DFT results

- 3R-molybdenum(IV) selenide, isolated sheet, 4 ML: r2SCAN+D3(BJ) mean nearest-neighbour (NN) spacing 2.527 Å, thickness t measured between outermost atomic centres 22.87 Å, average spacing between neighboring layers 6.517 Å
- (0001)-oriented Mn3Ir surface (space group P63/mmc), film thickness 4.0 Å: DFT (LDA) (remark: doubtful) mean nearest-neighbour (NN) spacing 2.302 Å, slab thickness between the outermost nuclei 1.944 Å, min. internuclear distance 2.267 Å
- (10-10)-oriented MgCd2O3 surface (space group P-3m1), film thickness 8.4 Å: DFT-PBE mean nearest-neighbour (NN) spacing 2.143 Å, slab thickness between the outermost nuclei 7.258 Å, min. internuclear distance 1.974 Å
- (1 0 0)-oriented TiAl3-type NbGa3 surface, film thickness 5.7 Å: DFT-PBEsol mean nearest-neighbour (NN) spacing 2.678 Å, slab thickness between the outermost nuclei 3.884 Å, min. internuclear distance 2.596 Å
- GeSb2Se4 (space group R3m), isolated sheet, 2 ML: rev-vdW-DF2 mean nearest-neighbour (NN) spacing 2.778 Å, thickness t measured between outermost atomic centres 23.63 Å, average spacing between neighboring layers 13.19 Å
- (1 0 0)-oriented hafnium(IV) oxide surface (space group P42/nmc), film thickness 10.8 Å: DFT-PBE mean nearest-neighbour (NN) spacing 2.045 Å, slab thickness between the outermost nuclei 9.464 Å, min. internuclear distance 2.015 Å
- (0 1 0)-oriented PdNi3 surface (space group P21/m), film thickness 3.6 Å: DFT-PBEsol mean nearest-neighbour (NN) spacing 2.373 Å, slab thickness between the outermost nuclei 1.990 Å, min. internuclear distance 2.321 Å
- natroxalate (NaCO2), (0 0 1) face, film thickness 15.6 Å: DFT (r2SCAN) mean nearest-neighbour (NN) spacing 1.519 Å, slab thickness between the outermost nuclei 14.11 Å, min. internuclear distance 1.232 Å
- LiBeAs, (100) thin film, thickness t ≈ 9 Å (ordered-cell indices), In substitution at the outermost Li sites: DFT-PBE mean nearest-neighbour (NN) spacing 2.440 Å, thickness t measured between outermost atomic centres 9.333 Å, nearest-neighbor distance between a substituted site and the rest of the film 3.050 Å
- Bi2SeTe2 (space group R3m), sheet, 2 layers: rev-vdW-DF2 mean nearest-neighbour (NN) spacing 3.039 Å, thickness t measured between outermost atomic centres 17.47 Å, average spacing between neighboring layers 10.04 Å
- WMo (space group Pmm2), (010) surface, 20.0 Å film: DFT-PBEsol mean nearest-neighbour (NN) spacing 2.688 Å, slab thickness between the outermost nuclei 17.67 Å, min. internuclear distance 2.642 Å
- (11-20)-oriented MgCdSe2 surface (space group P3m1), film thickness 4.3 Å: DFT-PBE mean nearest-neighbour (NN) spacing 2.547 Å, slab thickness between the outermost nuclei 2.652 Å, min. internuclear distance 2.521 Å
- (0 1 0)-oriented Ca4PAsI2 surface (space group C2/m), film thickness 4.4 Å: DFT-PBE mean nearest-neighbour (NN) spacing 2.837 Å, slab thickness between the outermost nuclei 2.677 Å, min. internuclear distance 2.697 Å
- (1 1 0)-oriented Hf2Pd surface (space group I4/mmm), film thickness 6.9 Å: DFT-PBEsol mean nearest-neighbour (NN) spacing 2.766 Å, slab thickness between the outermost nuclei 4.463 Å, min. internuclear distance 2.746 Å
- (0 0 1)-oriented niobium(IV) sulfide surface (space group P42/mnm), film thickness 9.9 Å: DFT-PBEsol mean nearest-neighbour (NN) spacing 2.361 Å, slab thickness between the outermost nuclei 8.720 Å, min. internuclear distance 2.286 Å
- (0 1 0)-oriented WPtNi surface (space group Imm2), film thickness 5.6 Å: DFT-PBEsol mean nearest-neighbour (NN) spacing 2.568 Å, slab thickness between the outermost nuclei 3.672 Å, min. internuclear distance 2.563 Å
- (10-10)-oriented TiNbRu4Al2 surface (space group R-3m), film thickness 3.7 Å: DFT-PBEsol mean nearest-neighbour (NN) spacing 2.445 Å, slab thickness between the outermost nuclei 2.631 Å, min. internuclear distance 2.222 Å
- InGaP2 (space group P3m1), (11-20) surface, 10.0 Å film: DFT (r2SCAN) mean nearest-neighbour (NN) spacing 2.389 Å, slab thickness between the outermost nuclei 8.625 Å, min. internuclear distance 2.299 Å
- Hf4AuZn (space group C2/m), (100) surface, 17.0 Å film: DFT-PBEsol mean nearest-neighbour (NN) spacing 2.874 Å, slab thickness between the outermost nuclei 14.86 Å, min. internuclear distance 2.817 Å
- (0 0 1)-oriented rock-salt hafnium(III) nitride surface (space group Fm-3m), film thickness 4.5 Å: DFT-PBEsol mean nearest-neighbour (NN) spacing 2.206 Å, slab thickness between the outermost nuclei 2.303 Å, min. internuclear distance 2.206 Å
- ZnTe, (10-10) film, about 7 Å thick, with Se for the outermost Te: DFT-PBEsol mean nearest-neighbour (NN) spacing 2.439 Å, thickness t measured between outermost atomic centres 4.773 Å, nearest-neighbor distance between a substituted site and the rest of the film 2.340 Å
- (11-20)-oriented In2Ga3As5 surface (space group R3m), film thickness 6.2 Å: DFT-PBEsol mean nearest-neighbour (NN) spacing 2.499 Å, slab thickness between the outermost nuclei 4.891 Å, min. internuclear distance 2.425 Å
- CoNiGeSi (space group Pmc21), (010) surface, 5.8 Å film: DFT-PBEsol mean nearest-neighbour (NN) spacing 2.230 Å, slab thickness between the outermost nuclei 4.583 Å, min. internuclear distance 2.188 Å
- SnPtSe4 (space group P2/c), isolated sheet, 1-layer slab: rev-vdW-DF2 mean nearest-neighbour (NN) spacing 2.555 Å, thickness t measured between outermost atomic centres 3.042 Å, a-axis length 6.518 Å, b-axis lattice constant 7.556 Å